Compound; Symmetry; Case; Theory; Remark; Result; lab value
CsKNaP; P-3m1; (10-10) surface, 4.5 Å film; HSE12s; -; ionization potential 1.65 eV; -
Zr5SnGe2; Fmmm; Al substituting for Sn, 1 in 4; HSE06 hybrid DFT; -; substitution energy 0.89 eV; -
Al10As8BiP; P-4; -; DFT (PBEsol); -; "hole effective mass (harmonic mean over directions) 0.235 m_0; energy relative to the composition-weighted average of Al5As4Bi and Al5As4P in their I-4 forms 8.294 meV per atom"; -
Zn5Cd2S5Te2; R3m, #160; N substitutional on S (site 1 of 5), 1-in-15 replacement; HSE06 hybrid DFT; -; calculated ε(lowest unoccupied) − ε(highest occupied) 0.000 eV; -
W3NbSe6Te2; P3m1, #156; S substitutional on Te (site 1 of 2), 1-in-8 replacement; optB88-vdW; -; electronic density of states near the Fermi level (within about 0.4 eV) 0.272 states/eV per atom; -
WMnGa2O8; Cmmm, #65; neutral missing O atom (next to 2 Ga and 1 W), 24 atoms per supercell; r2SCAN+rVV10; -; "total spin magnetic moment of the cell 8 μ_B; maximum site-projected spin moment 3.358 μ_B"; -
AlAuTi; P6_3/mmc, #194; (11-20) slab, film thickness 4.4 Å; HSE12s; doubtful: it includes the strain energy of another functional's geometry; surface energy per unit area 1.65 J/m²; -
MoW3S5Te3; P3m1, #156; Se substitutional on Te (site 1 of 3), 1-in-9 replacement; optB88-vdW; doubtful: it includes the strain energy of another functional's geometry; substitution energy -1.06 eV; -
iron(II,III) oxide (Fe3O4); I4_1/amd, #141; -; DFT (PBEsol); -; "electronic density of states near the Fermi level (within about 0.4 eV) 0.861 states/eV per atom; spin polarization P close to the Fermi level -94.03 %; maximum site-projected spin moment 3.148 μ_B"; Fe3O4 (Fd-3m): ordered moment = 4 μB (powder, for Fe, 298 K, A (tetrahedral) site, room temperature uncertain)
RuPtNi2Al2; P4mm; (110) surface, 3.9 Å film; DFT-LDA; -; calculated energy gap 0.00 eV; -
Al2GaCa2; C2/m, #12; -; r2SCAN meta-GGA; -; enthalpy of formation -0.39 eV atom⁻¹; -
Cu2Ag5; I4/mmm, #139; -; PET-MAD-S 1.6 (machine-learned potential); without LO-TO splitting; highest-frequency Γ mode without LO–TO splitting 205 1/cm; -
HfZrSn; P4/nmm; -; MACE-MPA-0 (machine-learned potential); -; "G_Hill 33.90 GPa; E_Hill 91.65 GPa; c11 118.7 GPa; c12 101.4 GPa; c13 79.69 GPa; c33 171.7 GPa"; -
Ti2MoCo; P4/mmm; -; MS-PBEl; -; mean atomic volume 14.6 Å³ per atom; -
LaIrPdGa2; P4/nmm; neutral Pd vacancy, 30-atom cell; DFT (PBEsol); -; "average outward displacement of the defect's nearest neighbors -0.256 Å; maximum change in position of a host atom 0.294 Å"; -
NbZrCAs; P-3m1, #164; (11-20) slab, film thickness 6.7 Å; r2SCAN meta-GGA; -; electronic density of states near the Fermi level (within about 0.2 eV) 0.394 states/eV per atom; -